[r2SCAN+U] tetragonal Rb2TlNi2F7 (I4/mmm): effective mass of electrons = 2.80 mₑ
[DFT (r2SCAN)] tetragonal Pt5AlSn (P4/mmm): mean net atomic charge of Pt from Bader analysis = -0.64 e, mean net atomic charge of Al from Bader analysis = 2.21 e, mean net atomic charge of Sn from Bader analysis = 1.01 e
[r2SCAN+rVV10] orthorhombic KCeThTe6 (Amm2): size of the spin moment per cerium atom with spin-orbit interaction included = 0.61 μ_B
[r2SCAN+U] orthorhombic NiSbO(PO4)2 (Pnma): magnetic moment = 0.00 Bohr magnetons per atom
[DFT (r2SCAN)] monoclinic strontium magnesium tungstate (C2/m): effective mass of holes in the b direction = 1.6 mₑ, mh* along c = 1.7 mₑ, hole effective mass perpendicular to the bc plane = 6.8 mₑ
[r2SCAN shifted to the HSE06 gap] triclinic PbCu(HF2)F4 (P-1): refractive index at 589 nm for light polarized at 40° to a = 1.62, index of refraction at 589 nm along a principal axis tilted 44° from b = 1.97, n(589 nm) at 34° from c = 2.47
[DFT (r2SCAN)] tetragonal Ca2Sc2Sb2O (I4/mmm) (remark: metallic, and in good metals electrons carry most of the heat): K/μ = 1.82, vl = 5.10 km/s, transverse sound velocity = 2.87 km/s, Debye sound velocity vD = 3.19 km/s, Debye temperature θD = 336 K, amorphous limit of the lattice thermal conductivity = 0.75 W/(m·K)
[DFT (r2SCAN)] MgNi6In5 (Immm): intraband plasma frequency = 5.94 eV, root-mean-square Fermi velocity = 6.63 ×10⁵ m/s, ρλ = 9.54 ×10⁻¹⁶ Ω m², ωp,min = 5.60 eV, max. plasma freq. = 6.14 eV, resistivity × MFP along the best axis = 8.97 ×10⁻¹⁶ Ω m²
[DFT (r2SCAN)] orthorhombic dihafnium nitride (Pnnm): mean net atomic charge of Hf from Bader analysis = 1.00 e, mean net atomic charge of N from Bader analysis = -2.00 e
[DFT (r2SCAN)] YCu6Au6 (Immm): maximum ρλ over the transport axes = 16.8 ×10⁻¹⁶ Ω m²
[r2SCAN+U+rVV10] NiMn5Br12 (C2/m): computed band-gap energy = 2.31 eV
[r2SCAN+rVV10] triclinic C13H11NNiO6 (P-1): 2p-projected electron count per C site in the occupied bands = 2.6, barycentre of the filled part of the C 2p band referenced to the valence band edge Ev = -5.41 eV, 2p-projected electron count per O site in the occupied bands = 4.8, barycentre of the filled part of the O 2p band referenced to the valence band edge Ev = -4.16 eV
[DFT (r2SCAN)] orthorhombic Nd2Co3Ge5 (Ibam): net magnetisation without the 4f contribution = 0.91 μB per formula unit, non-4f contribution to the magnetisation = 0.063 T, percentage spin polarisation at EF without 4f moments = -12
[hybrid DFT (HSE06)] LiMoP2O7 (P21): computed smallest direct gap = 4.40 eV
[DFT (r2SCAN)] orthorhombic La2GaSi (Amm2): avg. Bader vol. (La) = 26.3 Å³, avg. Bader vol. (Ga) = 26.6 Å³, avg. Bader vol. (Si) = 29.2 Å³
[DFT (r2SCAN)] tetragonal cuprous oxide (I41/amd): avg. Bader vol. (Cu) = 12.3 Å³, avg. Bader vol. (O) = 10.2 Å³
[r2SCAN+rVV10] monoclinic C10H12MnN6O2Se2 (P21/c): me* along a = 4.5 mₑ, conduction-band effective mass along b = 9.2 mₑ
[r2SCAN+U] Mn5CrO8 (C2/m): elastic modulus c44 = 34.2 GPa, elastic modulus c55 = 55.4 GPa, elastic modulus c66 = 54.7 GPa, elastic modulus c15 = -16.3 GPa, elastic modulus c25 = 15.1 GPa, elastic modulus c35 = -13.6 GPa
[DFT (r2SCAN)] tetragonal ZrNi15Ge4 (P4/mmm): hyperbolic bandwidth = 0.00 eV, absorptive part ε2 of the interband dielectric function averaged from 800 to 2500 nm = 56
[DFT (r2SCAN)] tetragonal Sr3Cu2Fe2O5S2 (I4/mmm): rigidity modulus = 53.4 GPa, Young's modulus E = 137 GPa, Poisson's ratio σ = 0.28, D_calc = 5.32 g/cm³, bulk modulus under hydrostatic loading = 102 GPa, AU = 0.41
[DFT (r2SCAN)] orthorhombic Ho6Ni2Ga (Immm): 5d-projected electron count per Ho site in the occupied bands = 2.1, centroid of the occupied Ho 5d PDOS (EF = 0) = -1.65 eV, 3d-projected electron count per Ni site in the occupied bands = 8.8, centroid of the occupied Ni 3d PDOS (EF = 0) = -2.16 eV, 4s-projected electron count per Ga site in the occupied bands = 1.2, centroid of the occupied Ga 4s PDOS (EF = 0) = -6.31 eV
[DFT (r2SCAN)] cubic CoIrAl2 (Fm-3m): Co–Al nearest-neighbor distance = 2.54 Å, Ir–Al nearest-neighbor distance = 2.54 Å
[DFT (r2SCAN)] AgWSbO6 (P-31c): 5p-projected electron count per Sb site in the occupied bands = 1.0, barycentre of the filled part of the Sb 5p band referenced to the valence band edge Ev = -6.09 eV, 2p-projected electron count per O site in the occupied bands = 4.9, barycentre of the filled part of the O 2p band referenced to the valence band edge Ev = -3.90 eV
[DFT (r2SCAN)] TiZn6 (R-3m): avg. Bader vol. (Ti) = 11.1 Å³, avg. Bader vol. (Zn) = 15.8 Å³